Computed values

We ran optPBE-vdW on a Bi(Sn) center (next to 2 Ag, 6 Cu and 4 Ni) in monoclinic AgCu4Ni4Sn3 in Cm (1 in 9) and found that its density of electronic states g(E) within roughly 0.4 eV on either side of the Fermi level is 0.531 states/eV per atom. We ran TPSS on an ultrathin sheet of monoclinic MoSTe3W in P21/m (1 layer) (remark: doubtful: it includes the strain energy of another functional's geometry) and found that its formation energy is -0.30 eV/atom.